Simulation summary

When Sr3N2 (space group Ia-3) is calculated with hybrid DFT (HSE06), the calculated least direct gap is 1.22 eV.
When the (102) facet of tetragonal SnBeCu2Te4 (space group I-4) is calculated with DFT (r2SCAN), the semilocal ionisation energy is 5.11 eV and the semilocal electron affinity is 4.86 eV.
We ran hybrid DFT (HSE06) on rhombohedral AgNO3 (space group R3m) and found that its calculated least direct gap is 4.25 eV, its density is 4.25 g/cm³ and its energy above competing phases is 27 meV/atom. Experimentally, AgNO3 (Pbca) has a density of 4.35 g/cm³ (298 K).
We ran hybrid DFT (HSE06) on hexagonal Tl2CaP2 (space group P63/mmc) and found that its volume is 26.0 Å³ per atom.